{"formula": "BaCaCoN₂", "sg": "C2/m, #12", "xc": "r2SCAN", "heat of formation [eV atom⁻¹]": -0.66}
{"formula": "Ra₂CrWO₆", "sg": "Cmc2₁, #36", "xc": "r2SCAN+U+rVV10", "net magnetic moment μ [μ_B/atom]": 0.00}
{"formula": "Na₆P₄O₁₀·4H₂O", "sg": "P-1, #2", "xc": "r2SCAN", "heat of formation [eV atom⁻¹]": -1.77}
{"formula": "Sr₃CuFe₂O₈", "sg": "P4/mmm, #123", "xc": "r2SCAN", "site magnetic moment (max.) [μ_B]": 3.22, "μ0M [T]": 0.00, "Fermi-level spin polarization magnitude [%]": 0.0, "FM stabilisation energy against the most favourable competing order [meV per magnetic atom]": -8}
{"formula": "La₂Pt₂InH₂", "sg": "P4/mbm, #127", "xc": "r2SCAN", "crystal density [g/cm3]": 9.91, "cohesive energy (E_coh) [eV atom⁻¹]": 4.64, "D(EF) [per eV per atom]": 0.481}
{"formula": "Pb₂PtI₆", "sg": "P2₁/c, #14", "xc": "HSE06", "theoretical electronic band gap [eV]": 2.21}
{"formula": "K₂MnPt₂", "sg": "Ibam, #72", "xc": "r2SCAN", "heat of formation [eV atom⁻¹]": -0.03}
{"formula": "CdRhF6", "sg": "R-3", "xc": "r2SCAN", "heat of formation [eV atom⁻¹]": -2.01}
{"formula": "V₂NiP", "sg": "I-42m, #121", "xc": "PBE", "heat of formation [eV atom⁻¹]": -0.61}
{"formula": "Ca₂NF", "sg": "Fd-3m, #227", "xc": "r2SCAN", "heat of formation [eV atom⁻¹]": -2.26}
{"formula": "BaPbSiO₃(SeO₃)", "sg": "P1, #1", "xc": "r2SCAN", "theoretical electronic band gap [eV]": 4.16}
{"formula": "yuanjiangite (AuSn)", "xc": "r2SCAN+rVV10", "net magnetic moment μ [μ_B/atom]": 0.00}
{"formula": "Y₆Co₆Ni₁₆Sn", "sg": "Fm-3m, #225", "xc": "r2SCAN", "net magnetic moment μ [μ_B/atom]": 0.46}
{"formula": "BaCdPb", "sg": "P6₃mc, #186", "xc": "r2SCAN", "crystal density [g/cm3]": 7.43, "energy relative to competing phases [meV atom⁻¹]": -45, "cohesive energy (E_coh) [eV atom⁻¹]": 2.59, "D(EF) [per eV per atom]": 0.05}
{"formula": "BaVO3", "sg": "Pm-3m", "xc": "r2SCAN+U+rVV10", "net magnetic moment μ [μ_B/atom]": 0.20}
{"formula": "KCaMn2O5", "sg": "P4/mmm", "xc": "r2SCAN", "heat of formation [eV atom⁻¹]": -2.29}